PBEsol+D3(BJ) gives the (11-20) face of Al2 As3 Ga1 (#156) (d_slab = 6.0 Å) an electron affinity χ of 4.98 eV.
SevenNet-0 (machine-learned potential) gives Cs2CuMnCl6 (I4/mmm) a mean atomic volume of 28.6 Å3/atom.